{"formula": "Y₃Fe₂Cd", "sg": "P4/mmm", "xc": "PBEsol", "bulk modulus K [GPa]": 65}
{"formula": "In₃AlPSb₃", "sg": "Amm2", "xc": "PET-MAD-S 1.6 (machine-learned potential)", "bulk modulus K [GPa]": 48}
{"formula": "CoPd₇", "sg": "Fm3̄m", "xc": "PBEsol", "bulk modulus K [GPa]": 205}
{"formula": "Sr2Au3Ga", "sg": "Pmm2", "xc": "HSE06", "bulk modulus K [GPa]": 48}
{"formula": "In₆GaAs₇", "sg": "R3m", "xc": "PBEsol", "bulk modulus K [GPa]": 57}
{"formula": "LaLuIr₄B₄N₂", "sg": "Cmmm", "xc": "PET-MAD-S 1.6 (machine-learned potential)", "bulk modulus K [GPa]": 217}
{"formula": "CaGeBr₄", "sg": "C2/m", "xc": "rVV10", "bulk modulus K [GPa]": 20}
{"formula": "Fr₂MnCdBrCl₅", "sg": "Cm", "xc": "PBEsol", "bulk modulus K [GPa]": 15}
{"formula": "gamma-copper(I) bromide", "case": "P = 1 GPa", "xc": "PBEsol", "bulk modulus K [GPa]": 60, "experiment": "CuBr (F-43m) at ambient pressure: bulk modulus 38.7 GPa"}
{"formula": "YPt2Li", "sg": "I4/mmm", "xc": "PET-OMAD-S (machine-learned potential)", "bulk modulus K [GPa]": 114}
{"formula": "RbSrCO₃F", "sg": "P6̄m2", "xc": "PBEsol", "bulk modulus K [GPa]": 49}
{"formula": "Ba₃La", "sg": "P6̄m2", "xc": "PBEsol", "bulk modulus K [GPa]": 12}